Simulation summary

Formula  Case  Method  Remark  Segregation energy from a substitutional site in bulk Mo (negative if bound) [eV]
Sn at the Σ7 (321)[-111] symmetric tilt grain boundary in bcc Mo  substituting for Mo 0.8 Å from the boundary plane, one solute atom per 0.93 nm²  DFT-r2SCAN  this method missed its lab check  -0.69